{"formula": "Ba2 O32 Ta15", "sg": "No. 148", "case": "(0001) surface", "xc": "r²SCAN", "E_ads(H) from r2SCAN [eV]": -1.78}
{"formula": "pyrophanite (MnTiO3)", "case": "(0001) surface", "xc": "r²SCAN", "E_ads(H) from r2SCAN [eV]": 1.06, "r2SCAN Ead(CH3) [eV]": 0.94, "r2SCAN adsorption energy of H relative to that of CH3 [eV]": 0.11}
{"formula": "Fe1 Mn3", "sg": "No. 47", "case": "(110) surface", "xc": "r²SCAN", "E_ads(H) from r2SCAN [eV]": -0.903, "r2SCAN Ead(CO) [eV]": -1.59, "r2SCAN adsorption energy of H relative to that of CO [eV]": 0.69}
{"formula": "Ta1 Tc2 Zr1", "sg": "No. 225", "case": "(110) surface", "xc": "r²SCAN", "E_ads(H) from r2SCAN [eV]": -1.10, "r2SCAN Ead(OH) [eV]": -1.994, "r2SCAN adsorption energy of H relative to that of OH [eV]": 0.89}
{"formula": "Ag1 Li3", "sg": "No. 225", "case": "(100) surface, slab: large", "xc": "r²SCAN", "E_ads(H) from r2SCAN [eV]": -0.73, "E_ads(S) from r2SCAN [eV]": -3.38, "r²SCAN adsorption energy difference ΔE_H* − ΔE_S* [eV]": 2.66}
{"formula": "Nb2CuAl3", "sg": "R-3m", "case": "(10-11) surface", "xc": "r²SCAN", "E_ads(H) from r2SCAN [eV]": -0.705}
{"formula": "ScTaC", "sg": "Pmmn", "case": "(001) surface", "xc": "r²SCAN", "E_ads(H) from r2SCAN [eV]": -1.008}
{"formula": "C1 N1 Ti2", "sg": "No. 166", "case": "(10-14) surface", "xc": "r²SCAN", "E_ads(H) from r2SCAN [eV]": 0.089}